Calculated properties

Crystal; System; Theory; Remark; Result
interstitial Ag in amorphous Ti37Al27C36; geometry-optimized from the largest cavities, site average; r²SCAN; "this method missed its lab check; a learned potential made the glass; the glass settled further at some sites; single hops understate the barrier to diffusion"; "lowest single-hop migration barrier 0.82 eV; solution energy at the transition state of the lowest-barrier hop (bulk Ag reference) 1.67 eV"
interstitial Mo in amorphous Ti47N33O20; geometry-optimized from the largest cavities, site average; r²SCAN; "this method missed its lab check; a learned potential made the glass; the glass settled further at some sites; other atoms move most in some hops; single hops understate the barrier to diffusion"; "lowest single-hop migration barrier 1.57 eV; solution energy at the transition state of the lowest-barrier hop (bulk Mo reference) 3.00 eV"
interstitial W in amorphous Ti35Al15N50; geometry-optimized from the largest cavities, site average; r²SCAN; "this method missed its lab check; a learned potential made the glass; other atoms move most in some hops; single hops understate the barrier to diffusion"; "lowest single-hop migration barrier 2.18 eV; solution energy at the transition state of the lowest-barrier hop (bulk W reference) 4.15 eV"
interstitial Be in amorphous W2N; geometry-optimized from the largest cavities, site average; r²SCAN; "this method missed its lab check; a learned potential made the glass; the glass settled further at some sites; single hops understate the barrier to diffusion"; "lowest single-hop migration barrier 0.91 eV; solution energy at the transition state of the lowest-barrier hop (bulk Be reference) 0.49 eV"
interstitial Mo in amorphous Ta50C25N25; geometry-optimized from the largest cavities, site average; RPBE on r2SCAN geometries; "the same calculation in r2SCAN missed its lab check; a learned potential made the glass; the glass settled further at some sites; single hops understate the barrier to diffusion"; "lowest single-hop migration barrier 2.19 eV; solution energy at the transition state of the lowest-barrier hop (bulk Mo reference) 2.50 eV"
interstitial Re in amorphous Ta2N; geometry-optimized from the largest cavities, site average; RPBE on r2SCAN geometries; "the same calculation in r2SCAN missed its lab check; a learned potential made the glass; a lower path may be missing; single hops understate the barrier to diffusion"; "lowest single-hop migration barrier 1.73 eV; solution energy at the transition state of the lowest-barrier hop (bulk Re reference) 2.37 eV"
interstitial P in amorphous TaN; geometry-optimized from the largest cavities, site average; RPBE on r2SCAN geometries; "the same calculation in r2SCAN missed its lab check; a learned potential made the glass; the glass settled further at some sites; single hops understate the barrier to diffusion"; "lowest single-hop migration barrier 1.54 eV; solution energy at the transition state of the lowest-barrier hop (bulk P reference) 1.90 eV"
an extra V atom in amorphous Ru50Ta50; relaxed from the largest voids, mean over sites; r²SCAN; "this method missed its lab check; a learned potential made the glass; single hops understate the barrier to diffusion"; lowest single-hop migration barrier 1.35 eV
interstitial Si in amorphous TiSi; geometry-optimized from the largest cavities, site average; PBEsol on r2SCAN geometries; "the same calculation in r2SCAN missed its lab check; a learned potential made the glass; single hops understate the barrier to diffusion"; "lowest single-hop migration barrier 0.94 eV; solution energy at the transition state of the lowest-barrier hop (bulk Si reference) 1.13 eV"
interstitial Ag in amorphous Ti47N33O20; geometry-optimized from the largest cavities, site average; RPBE on r2SCAN geometries; "the same calculation in r2SCAN missed its lab check; a learned potential made the glass; other atoms move most in some hops; some hops don't start from their lowest state; single hops understate the barrier to diffusion"; "lowest single-hop migration barrier 1.13 eV; solution energy at the transition state of the lowest-barrier hop (bulk Ag reference) 3.78 eV"
interstitial In in amorphous Ta36Si14N50; geometry-optimized from the largest cavities, site average; r²SCAN; "this method missed its lab check; a learned potential made the glass; other atoms move most in some hops; the glass settled further at some sites; single hops understate the barrier to diffusion"; "lowest single-hop migration barrier 1.92 eV; solution energy at the transition state of the lowest-barrier hop (bulk In reference) 3.51 eV"
interstitial Ir in amorphous Ta4N; geometry-optimized from the largest cavities, site average; r²SCAN; "this method missed its lab check; a learned potential made the glass; other atoms move most in some hops; single hops understate the barrier to diffusion"; "lowest single-hop migration barrier 2.25 eV; solution energy at the transition state of the lowest-barrier hop (bulk Ir reference) 0.86 eV"
interstitial Si in amorphous Ti47N33O20; geometry-optimized from the largest cavities, site average; r²SCAN; "this method missed its lab check; a learned potential made the glass; single hops understate the barrier to diffusion"; "lowest single-hop migration barrier 1.25 eV; solution energy at the transition state of the lowest-barrier hop (bulk Si reference) 2.40 eV"
interstitial Sn in amorphous TiSi; geometry-optimized from the largest cavities, site average; PBEsol on r2SCAN geometries; "the same calculation in r2SCAN missed its lab check; a learned potential made the glass; other atoms move most in some hops; single hops understate the barrier to diffusion"; "lowest single-hop migration barrier 1.76 eV; solution energy at the transition state of the lowest-barrier hop (bulk Sn reference) 3.02 eV"
interstitial Ir in amorphous Ta75Si25; geometry-optimized from the largest cavities, site average; PBEsol on r2SCAN geometries; "the same calculation in r2SCAN missed its lab check; a learned potential made the glass; single hops understate the barrier to diffusion"; "lowest single-hop migration barrier 1.16 eV; solution energy at the transition state of the lowest-barrier hop (bulk Ir reference) 1.05 eV"
interstitial Y in amorphous Ta36Si14N50; geometry-optimized from the largest cavities, site average; PBEsol on r2SCAN geometries; "the same calculation in r2SCAN missed its lab check; a learned potential made the glass; the glass settled further at some sites; other atoms move most in some hops; single hops understate the barrier to diffusion"; "lowest single-hop migration barrier 2.58 eV; solution energy at the transition state of the lowest-barrier hop (bulk Y reference) 0.10 eV"
interstitial Sn in amorphous Ta36Si14N50; geometry-optimized from the largest cavities, site average; RPBE on r2SCAN geometries; "the same calculation in r2SCAN missed its lab check; a learned potential made the glass; other atoms move most in some hops; the glass settled further at some sites; single hops understate the barrier to diffusion"; "lowest single-hop migration barrier 2.20 eV; solution energy at the transition state of the lowest-barrier hop (bulk Sn reference) 4.16 eV"
interstitial Si in amorphous Ru70Ta30; geometry-optimized from the largest cavities, site average; r²SCAN; "this method missed its lab check; a learned potential made the glass; other atoms move most in some hops; single hops understate the barrier to diffusion"; lowest single-hop migration barrier 1.12 eV
interstitial Ta in amorphous TiN; geometry-optimized from the largest cavities, site average; PBEsol on r2SCAN geometries; "the same calculation in r2SCAN missed its lab check; a learned potential made the glass; a lower path may be missing; single hops understate the barrier to diffusion"; "lowest single-hop migration barrier 1.96 eV; solution energy at the transition state of the lowest-barrier hop (bulk Ta reference) 1.38 eV"
interstitial Nb in amorphous TiN; geometry-optimized from the largest cavities, site average; PBEsol on r2SCAN geometries; "the same calculation in r2SCAN missed its lab check; a learned potential made the glass; other atoms move most in some hops; some hops don't start from their lowest state; the glass settled further at some sites; single hops understate the barrier to diffusion"; "lowest single-hop migration barrier 1.85 eV; solution energy at the transition state of the lowest-barrier hop (bulk Nb reference) 1.28 eV"
an extra Pt atom in amorphous W2N; relaxed from the largest voids, mean over sites; PBEsol on r2SCAN geometries; "the same calculation in r2SCAN missed its lab check; a learned potential made the glass; some hops end in hardly any well; single hops understate the barrier to diffusion"; "lowest single-hop migration barrier 2.24 eV; solution energy at the transition state of the lowest-barrier hop (bulk Pt reference) 2.13 eV"
interstitial Ir in amorphous Ir45Ta55; geometry-optimized from the largest cavities, site average; PBEsol on r2SCAN geometries; "the same calculation in r2SCAN missed its lab check; a learned potential made the glass; single hops understate the barrier to diffusion"; lowest single-hop migration barrier 1.60 eV
interstitial Sb in amorphous Ta2N; geometry-optimized from the largest cavities, site average; PBEsol on r2SCAN geometries; "the same calculation in r2SCAN missed its lab check; a learned potential made the glass; other atoms move most in some hops; the glass settled further at some sites; some hops don't start from their lowest state; single hops understate the barrier to diffusion"; "lowest single-hop migration barrier 2.16 eV; solution energy at the transition state of the lowest-barrier hop (bulk Sb reference) 2.32 eV"
an extra Ir atom in amorphous Ru50Ta50; relaxed from the largest voids, mean over sites; RPBE on r2SCAN geometries; "the same calculation in r2SCAN missed its lab check; a learned potential made the glass; single hops understate the barrier to diffusion"; lowest single-hop migration barrier 0.96 eV
interstitial Ir in amorphous Ru37Ta37N26; geometry-optimized from the largest cavities, site average; r²SCAN; "this method missed its lab check; a learned potential made the glass; single hops understate the barrier to diffusion"; "lowest single-hop migration barrier 1.61 eV; solution energy at the transition state of the lowest-barrier hop (bulk Ir reference) 2.65 eV"
interstitial Sn in amorphous Ti37Al27C36; geometry-optimized from the largest cavities, site average; RPBE on r2SCAN geometries; "the same calculation in r2SCAN missed its lab check; a learned potential made the glass; other atoms move most in some hops; some hops don't start from their lowest state; single hops understate the barrier to diffusion"; "lowest single-hop migration barrier 1.15 eV; solution energy at the transition state of the lowest-barrier hop (bulk Sn reference) 2.52 eV"
interstitial Ti in amorphous Ta4N; geometry-optimized from the largest cavities, site average; RPBE on r2SCAN geometries; "the same calculation in r2SCAN missed its lab check; a learned potential made the glass; single hops understate the barrier to diffusion"; "lowest single-hop migration barrier 2.06 eV; solution energy at the transition state of the lowest-barrier hop (bulk Ti reference) 1.89 eV"
interstitial Ti in amorphous W2C; geometry-optimized from the largest cavities, site average; PBEsol on r2SCAN geometries; "the same calculation in r2SCAN missed its lab check; a learned potential made the glass; the glass settled further at some sites; other atoms move most in some hops; some hops end in hardly any well; single hops understate the barrier to diffusion"; "lowest single-hop migration barrier 3.23 eV; solution energy at the transition state of the lowest-barrier hop (bulk Ti reference) 2.25 eV"
interstitial Rh in amorphous Cu50Ta50; geometry-optimized from the largest cavities, site average; PBEsol on r2SCAN geometries; "the same calculation in r2SCAN missed its lab check; a learned potential made the glass; single hops understate the barrier to diffusion"; lowest single-hop migration barrier 1.24 eV
an extra Ru atom in amorphous Ni55W45; relaxed from the largest voids, mean over sites; r²SCAN; "this method missed its lab check; a learned potential made the glass; single hops understate the barrier to diffusion"; lowest single-hop migration barrier 2.41 eV
interstitial Al in amorphous W2C; geometry-optimized from the largest cavities, site average; PBEsol on r2SCAN geometries; "the same calculation in r2SCAN missed its lab check; a learned potential made the glass; the glass settled further at some sites; single hops understate the barrier to diffusion"; "lowest single-hop migration barrier 2.08 eV; solution energy at the transition state of the lowest-barrier hop (bulk Al reference) 2.25 eV"
interstitial Ga in amorphous Ta2N; geometry-optimized from the largest cavities, site average; r²SCAN; "this method missed its lab check; a learned potential made the glass; other atoms move most in some hops; single hops understate the barrier to diffusion"; "lowest single-hop migration barrier 2.48 eV; solution energy at the transition state of the lowest-barrier hop (bulk Ga reference) 2.25 eV"